Computed values

| Compound | Space group | System | Theory | Remark | Result |
|---|---|---|---|---|---|
| molybdenum disilicide | No. 139 | dissolved Sn, rich limits from the elemental reference phases or the onset of spontaneous vacancy formation, neglecting secondary compound phases | optB86b-vdW on r2SCAN geometries | not checked against measurements; may not be converged with the cell's size; a lower, disordered structure isn't counted; this route is in doubt | equilibrium interstitial diffusion activation energy Q in the Mo-rich limit, measured from its lowest-energy site 8.05 eV; equilibrium interstitial diffusion activation energy Q in the Si-rich limit, measured from its lowest-energy site 7.36 eV |
| amorphous multicomponent oxide with In, Ga and Zn cations in a mole ratio of 1:3:2 | - | O atom (bonded to 2 In and 1 Ga at 1.86 to 2.20 Å), quenched structure 5, no defects | LAK on r2SCAN geometries | such values missed their lab check; a learned potential made the glass | oxygen-17 quadrupolar coupling C_Q -3.84 MHz |